Computed values

According to LAK with a full core hole on r²SCAN geometries, an O atom (of a hydroxyl; neighbours Zn at 2.00 Å (which has 5 O), Zn at 2.00 Å (4 O), Zn at 2.02 Å (4 O); H at 1.022 Å; 1.02 Å from the defect) at interstitial H (charge +1; as a hydroxyl; nearest metals Zn at 2.4 Å, Zn at 2.4 Å, Zn at 2.4 Å, Zn at 2.5 Å and Zn at 2.5 Å) in amorphous oxide of In and Zn in the atomic ratio 1:5 (remark: such values missed their lab check; a learned potential made the glass) has a shift of the onset of the O K-edge absorption (relative to the same atom without the defect) of 2.07 eV and a shift of the centroid of the O K-edge absorption (relative to the same atom without the defect) of 1.43 eV.